Compound & Symmetry & Theory & Remark & First plasmon energy E_p (best-conducting or mean polarisation) [eV] \\
\hline
Lu1 Ni2 O4 & Fd-3m, cubic & r²SCAN, for the best-conducting or the mean polarisation & - & 1.13 \\
Pu2ZnGa3 & P6/mmm & r²SCAN, for the best-conducting or the mean polarisation & above a zero of ε1 at 1.18 eV that is too damped to count & 13.87 \\
Ca1 Ge3 La1 & Cmcm, orthorhombic & r²SCAN, for the best-conducting or the mean polarisation & above a zero of ε1 at 1.13 eV that is too damped to count & 13.60 \\
Ta3 W2 & I4/mmm, tetragonal & r²SCAN+rVV10, for the best-conducting or the mean polarisation & above a zero of ε1 at 1.68 eV that is too damped to count & 23.79 \\